Crystal & Space group & System & Method & Result \\
\hline
Mn2ZrTiO6 & R3 & +0.5% uniaxial strain along [1-100] & GGA-PBEsol & largest local spin magnetic moment μ$_{spin}$ 3.967 μB; energy relative to the unstrained structure 0.140 meV atom⁻¹; longitudinal stress in uniaxial tension (+) or compression (−) 0.868 GPa \\
Ta$_{2}$V$_{2}$SrO$_{9}$ & Cmc2$_{1}$, no. 36 & - & r²SCAN & largest local spin magnetic moment μ$_{spin}$ 1.910 μB \\
CoCO$_{3}$ (cobalt(II) carbonate) & R$\bar{3}$c, no. 167 & ferromagnetic (0001) planes stacked antiferromagnetically & GGA-PBE & largest local spin magnetic moment μ$_{spin}$ 2.576 μB; ΔE vs. the FM-initialized calculation -22.66 meV per Co atom \\
V$_{3}$WS$_{4}$Te$_{4}$ & P3m1, no. 156 & - & HSE & largest local spin magnetic moment μ$_{spin}$ 1.502 μB \\